First-principles data

Task: estimate the HSE06+rVV10 on r2SCAN+rVV10 geometries result for single Ir atom on freestanding 1H-MoTe2 monolayer with one Te vacancy in the top Te layer (remark: not checked against measurements).
Answer: barrier to pass through the sheet from where it lands (from above) 3.29 eV and barrier to pass through the sheet from where it lands (from below) 0.08 eV

Task: estimate the HSE06+rVV10 on r2SCAN+rVV10 geometries result for one Mg atom on free-standing monolayer h-BN with a 21.8° tilt boundary of pentagons and heptagons, with N-N bonds (remark: not checked against measurements; the highest hop lies on one face, not in the crossing).
Answer: barrier to pass through the sheet from where it lands (from above) 2.14 eV and barrier to pass through the sheet from where it lands (from below) 1.98 eV

Q: What does HSE06+rVV10 on r2SCAN+rVV10 geometries give for one Pt atom on free-standing monolayer h-BN with a single B vacancy whose 3 rim atoms are replaced by O (remark: not checked against measurements)?
A: The barrier to pass through the sheet from where it lands is 2.25 eV.

Q: What does RPBE on r2SCAN+rVV10 geometries give for one W atom on free-standing monolayer 1T-HfS2 with two S vacancies, one in each face and as close as they can be (remark: not checked against measurements)?
A: The barrier to pass through the sheet from where it lands is 1.54 eV.